First-principles data

Within r2SCAN, monoclinic RuZrO4 (space group P21/c) is found to have a formation enthalpy of -2.35 eV atom⁻¹.
Within r2SCAN, orthorhombic Nb4B (space group Pmmn) is found to have a calculated density of 8.27 g/cm3, an energy above the convex hull of competing phases of 24 meV/atom, a cohesive energy of the solid of 6.72 eV atom⁻¹ and a DOS(E_F) of 0.90 per eV per atom.